Calculated properties

| Compound | Space group | System | Method | Remark | Result |
|---|---|---|---|---|---|
| wurtzite AlN | P6₃mc, #186 | Sb incorporated on the N sublattice (SbN), total spin moment of 0 μB in the 0 charge state and 1 μB in the -1 charge state | r²SCAN | one charge would lose its carrier to a band; such barriers missed their lab check, and real ones can be far lower | classical electron capture barrier at charge 0 from the configuration coordinate diagram 0.32 eV |
| α-quartz SiO₂ | - | native O interstitial paired with Zr incorporated on the Si sublattice (Oᵢ–Zr_Si), spin magnetic moments of 1 and 0 μB in charge states -1 and -2, respectively, metastable in charge state -2 | HSE | the carrier changes its orbital on the way; one vibration describes it poorly; such barriers missed their lab check, and real ones can be far lower | classical electron capture barrier at charge -1 from the configuration coordinate diagram 0.57 eV; non-radiative electron-capture barrier by Marcus theory, starting from charge state -1 0.15 eV |